{"compound": "Ni(tmeda)Cl₂/purge/SiH₃CH₃/purge thermal ALD process for NiSi₂ on NiSi₂(111) (Si termination)", "system": "doses: 10 Pa for 2 s then 100 Pa for 10 s, with 5 s purges, tmeda: tetramethylethylenediamine", "method": "a mean-field microkinetic model on r2SCAN+rVV10//rev-vdW-DF2 (worse than guessing on published processes)", "remark": "this model missed its lab check; growth from the precursor alone may be false; the model has no sink for the precursor's carbon, so any that stays limits growth; some by-products' volatility is assumed; the precursor may be bound too weakly, as this method favours another spin; saturation is unsure, as dense layers rebuild the surface; no growth of NiSi2; that may be false, as this functional puts deposition too far uphill; not yet steady", "net Ni growth per cycle (100 °C) [atoms/nm²]": 0.00, "net Si growth per cycle (100 °C) [atoms/nm²]": 0.00}
{"compound": "NiSi thermal ALD with alternating Ni(PF₃)₄ and SiH₃CH₃ pulses, Ni(PF₃)₄ first, on NiSi(111) with mixed Ni–Si termination", "system": "doses: 10 Pa for 2 s then 100 Pa for 10 s, with 5 s purges", "method": "a mean-field microkinetic model on optB88-vdW//rev-vdW-DF2 (worse than guessing on published processes)", "remark": "this model missed its lab check; saturation is unsure, as dense layers rebuild the surface; no growth of NiSi, with solid C favoured; that may be false, as this functional puts deposition too far uphill", "net Ni growth per cycle (300 °C) [atoms/nm²]": 0.00, "net Si growth per cycle (300 °C) [atoms/nm²]": 0.00}
{"compound": "thermal ALD of Ni2Si on Ni-terminated δ-Ni2Si(100) (axes b < a < c) from Ni(tmeda)Cl2, then SiH4", "system": "doses: 10 Pa for 2 s then 100 Pa for 10 s, with 5 s purges, tmeda: tetramethylethylenediamine", "method": "a mean-field microkinetic model on optB88-vdW//rev-vdW-DF2 (worse than guessing on published processes)", "remark": "this model missed its lab check; growth from the precursor alone may be false; the model has no sink for the precursor's carbon, so any that stays limits growth; some by-products' volatility is assumed; saturation is unsure, as dense layers rebuild the surface; self-limited growth, off the film's composition; the amount may depend on the film's assumed reach", "net Ni growth per cycle (100 °C) [atoms/nm²]": 22, "net Si growth per cycle (100 °C) [atoms/nm²]": 43, "net Ni growth per cycle (200 °C) [atoms/nm²]": 27, "net Si growth per cycle (200 °C) [atoms/nm²]": 54}